{"formula": "Si–O bond cleavage in Si(OSiH3)3-OH (SiO2 cluster model) by HF with H3PO4 in aqueous solution", "case": "microsolvated by 3 additional H2O, c(preassociated etchant) = 1 mol/L, associative path", "xc": "ωB97M-V/SMD//B3LYP-D4", "remark": "this method missed its lab check; in ωB97M-V/SMD it lies below a neighboring minimum, so is no barrier from that side", "ΔG‡(TS2, H transfer) measured from the separated reactants at 25 °C [kJ mol⁻¹]": 39.5, "TS3 Gibbs energy vs. free reactants (2 H transfers, 25 °C) [kJ mol⁻¹]": 37.5}
{"formula": "rupture of the Si–O linkage of SiH3-OH by the F⁻ anion with water as solvent", "case": "3 additional explicit H₂O, etchant at 1 mol L⁻¹, associative reaction path", "xc": "r²SCAN-D4/SMD//B3LYP-D4", "remark": "this method missed its lab check; no saddle was found, so a constrained structure stands in for it", "ΔG(separated reactants → TS2) for Si–O bond cleavage with transfer of hydrogen at 25 °C [kJ mol⁻¹]": 77.3}
{"formula": "the aqueous cleavage of the Si-N bond of Si(NH2)3-NHSiH3 (a cluster model of silicon nitride) by H2SO4", "case": "3 further explicit waters, etchant at 1 mol/L, its parts already together, associative path", "xc": "LC-ωPBE-D3(BJ)/SMD//B3LYP-D4", "remark": "this method missed its lab check; in ωB97M-V/SMD it lies below a neighboring minimum, so is no barrier from that side", "ΔG‡(TS2, H transfer) measured from the separated reactants at 25 °C [kJ mol⁻¹]": -62.9, "Gibbs energy of the hydrogen-transfer transition state TS5 referenced to infinitely separated reactants at 25 °C [kJ mol⁻¹]": -96.6, "Gibbs energy of the sixth transition state relative to the separated reactants (H transfer, 25 °C) [kJ/mol]": -91.7}
{"formula": "aqueous ring-opening hydrolysis of Si(OH)2NH(SiH2NH)2 (a cluster representing silicon nitride) via H3PO4-assisted Si–N cleavage at Si(OH)2-NH", "case": "3 additional explicit H₂O, etchant at 1 mol L⁻¹, associative reaction path", "xc": "r²SCAN-D4/SMD//B3LYP-D4", "remark": "this method missed its lab check; in ωB97M-V/SMD it lies below a neighboring minimum, so is no barrier from that side", "ΔG‡(TS2, H transfer) measured from the separated reactants at 25 °C [kJ mol⁻¹]": 6.5}
{"formula": "aqueous SiH2(GeH3)-GeH3 + H3PO4 reaction (Si–Ge cleavage, SiGe cluster model)", "case": "3 extra explicit H2O, [etchant] = 1 M, direct route, no adduct", "xc": "PBE0-D3(BJ)/SMD//B3LYP-D4", "remark": "this method missed its lab check; in ωB97M-V/SMD it lies below a neighboring minimum, so is no barrier from that side", "ΔG‡(TS2, H transfer) measured from the separated reactants at 25 °C [kJ mol⁻¹]": 99.0}
{"formula": "the aqueous cleavage of the Si-O bond of Si(CH2SiH3)(OH)2-OSiH3 (a cluster model of a low-k film or a silane's monolayer) by HF with H3O⁺", "case": "3 further explicit waters, etchant at 1 mol/L, its parts already together, associative path", "xc": "ωB97M-V/SMD//B3LYP-D4", "remark": "this method missed its lab check; in ωB97M-V/SMD it lies below a neighboring minimum, so is no barrier from that side", "ΔG‡(TS2, H transfer) measured from the separated reactants at 25 °C [kJ mol⁻¹]": 24.2, "ΔG‡ of TS4 (H transfer) measured from the separated reactants at 25 °C [kJ mol⁻¹]": 40.7, "Gibbs free energy of the fifth transition state (Si–O bond cleavage) relative to the separated reactants at 25 °C [kJ mol⁻¹]": 40.6}
{"formula": "splitting of YCl2(H2O)-OY(OH)2(H2O) (Y2O3 model cluster) at the Y–O bond by H2O2 (its O–O bond remaining unbroken) under aqueous conditions", "case": "3 extra explicit H2O, [etchant] = 1 M, incoming ligand coordinates to the metal first", "xc": "r²SCAN-D4/SMD//B3LYP-D4", "remark": "this method missed its lab check; in ωB97M-V/SMD it lies below a neighboring minimum, so is no barrier from that side; includes the metal's uptake of water; the metal may hold too few waters; forms with a further bridge, which can be much lower, were left out", "ΔG‡(TS2, H transfer) measured from the separated reactants at 25 °C [kJ mol⁻¹]": -93.7}
{"formula": "the aqueous cleavage of the Mo-O bond of MoO2(OH)-OMoO2OH (a cluster model of MoO3) by NH2OH (by its O)", "case": "3 further explicit waters, etchant at 1 mol/L, a path on which the metal first binds the new group", "xc": "ωB97M-V/SMD//B3LYP-D4", "remark": "this method missed its lab check; in ωB97M-V/SMD it lies below a neighboring minimum, so is no barrier from that side; includes the metal's uptake of water; the metal may hold too few waters; forms with a further bridge, which can be much lower, were left out", "ΔG(separated reactants → TS2) for Mo–O bond cleavage with transfer of hydrogen at 25 °C [kJ mol⁻¹]": 17.3}
{"formula": "W-O cleavage by aqueous HO2⁻ (O-O bond preserved) in a WO2(OH)-OWO2OH cluster representing WO3", "case": "3 extra explicit H2O, [etchant] = 1 M, incoming ligand coordinates to the metal first", "xc": "ωB97M-V/C-PCM//B3LYP-D4", "remark": "this method missed its lab check; in ωB97M-V/SMD it lies below a neighboring minimum, so is no barrier from that side; includes the metal's uptake of water; the metal may hold too few waters; forms with a further bridge, which can be much lower, were left out", "ΔG‡(TS2, H transfer) measured from the separated reactants at 25 °C [kJ mol⁻¹]": -102.3, "free energy of the third transition state (W-O bond breaking) with respect to the isolated reactants at 25 °C [kJ mol⁻¹]": -105.8}
{"formula": "the aqueous cleavage of the Si-Ge bond of SiH2(GeH3)-GeH3 (a cluster model of SiGe) by OH⁻", "case": "3 further explicit waters, etchant at 1 mol/L, associative path", "xc": "LC-ωPBE-D3(BJ)/SMD//B3LYP-D4", "remark": "this method missed its lab check; no saddle was found, so a constrained structure stands in for it; in ωB97M-V/SMD it lies below a neighboring minimum, so is no barrier from that side", "Gibbs free energy of TS2 (Si–Ge bond cleavage) relative to the separated reactants at 25 °C [kJ mol⁻¹]": 50.3}
{"formula": "Si-Sn bond breaking by HF2⁻(aq) in SiGeSn modeled as a Si(OH)3-SnH3 cluster", "case": "3 additional explicit H₂O, etchant at 1 mol L⁻¹, associative reaction path", "xc": "PBE0-D3(BJ)/SMD//B3LYP-D4", "remark": "this method missed its lab check; in ωB97M-V/SMD it lies below a neighboring minimum, so is no barrier from that side", "Gibbs free energy of TS2 (Si–Sn bond cleavage) relative to the separated reactants at 25 °C [kJ mol⁻¹]": 26.0}
{"formula": "attack by HF(aq) on the SiON model cluster Si(NHSiH3)(OSiH3)(OH)-OSiH3 with rupture of the Si–O bond", "case": "3 additional explicit H₂O, etchant at 1 mol L⁻¹, associative reaction path", "xc": "ωB97M-V/C-PCM//B3LYP-D4", "remark": "this method missed its lab check; in ωB97M-V/SMD it lies below a neighboring minimum, so is no barrier from that side", "ΔG‡(TS2, H transfer) measured from the separated reactants at 25 °C [kJ mol⁻¹]": 44.2, "free energy of the third transition state (Si-O bond breaking) with respect to the isolated reactants at 25 °C [kJ mol⁻¹]": 42.6}
{"formula": "F⁻-induced Si–Si bond scission in the silicon model cluster SiH2(SiH3)–SiH3 in water", "case": "3 additional explicit H₂O, etchant at 1 mol L⁻¹, associative reaction path", "xc": "PBE0-D3(BJ)/SMD//B3LYP-D4", "remark": "this method missed its lab check; no saddle was found, so a constrained structure stands in for it", "relative Gibbs energy of TS2 (Si-Si cleavage, 25 °C, separated reactants = 0) [kJ mol⁻¹]": 107.7}
{"formula": "acid hydrolysis of the Si–N bond in the silicon nitride cluster model Si(OH)3-NH2 by H3O⁺ in aqueous solution", "case": "3 additional explicit H₂O, etchant at 1 mol L⁻¹, associative reaction path", "xc": "DLPNO-CCSD(T)/CBS//B3LYP-D4 plus ωB97M-V/SMD solvation", "remark": "this method missed its lab check; in ωB97M-V/SMD it lies below a neighboring minimum, so is no barrier from that side", "ΔG‡(TS2, H transfer) measured from the separated reactants at 25 °C [kJ mol⁻¹]": -0.5}
{"formula": "the aqueous cleavage of the Si-O bond of Si(OH)3-OSiH3 (a cluster model of SiO2) by HF with H3PO4", "case": "3 further explicit waters, etchant at 1 mol/L, its parts already together, associative path", "xc": "PBE0-D3(BJ)/SMD//B3LYP-D4", "remark": "this method missed its lab check; in ωB97M-V/SMD it lies below a neighboring minimum, so is no barrier from that side", "ΔG‡(TS2, H transfer) measured from the separated reactants at 25 °C [kJ mol⁻¹]": 35.3, "free energy of the third transition state (Si-O bond breaking) with respect to the isolated reactants at 25 °C [kJ mol⁻¹]": 39.7}
{"formula": "HCl-induced Si–O bond scission in Si(CH3)(OH)2–OSiH3 (low-k OSG cluster model) in water", "case": "microsolvated by 3 additional H2O, c(preassociated etchant) = 1 mol/L, associative path", "xc": "LC-ωPBE-D3(BJ)/SMD//B3LYP-D4", "remark": "this method missed its lab check; in ωB97M-V/SMD it lies below a neighboring minimum, so is no barrier from that side", "Gibbs free energy of TS2 (Si–O bond cleavage) relative to the separated reactants at 25 °C [kJ mol⁻¹]": 84.2}